First-principles data

half-Heusler MgCuBi in F-43m, pair: Cu Mg by a learned potential -> minimum energy cost of exchanging two atoms (MLIP) 1.86 eV, energy above this structure of the most favorable alternative small-cell ordering from a machine-learned interatomic potential 173 meV atom⁻¹
PbNbS2 in P63/mmc, pair: Nb Pb by a learned potential -> minimum energy cost of exchanging two atoms (MLIP) 6.86 eV
LiZn4N3 in P3m1, no. 156, pair: Li Zn by a learned potential -> minimum energy cost of exchanging two atoms (MLIP) 0.08 eV, energy above this structure of the most favorable alternative small-cell ordering from a machine-learned interatomic potential -26 meV atom⁻¹
Zr3Nb6Ge2C7 in R-3m, no. 166, pair: Nb Zr by a learned potential -> minimum energy cost of exchanging two atoms (MLIP) -0.11 eV, energy above this structure of the most favorable alternative small-cell ordering from a machine-learned interatomic potential -2 meV atom⁻¹
LiRh2P in Fm-3m, pair: Li P by a learned potential -> minimum energy cost of exchanging two atoms (MLIP) 2.03 eV, energy above this structure of the most favorable alternative small-cell ordering from a machine-learned interatomic potential 50 meV atom⁻¹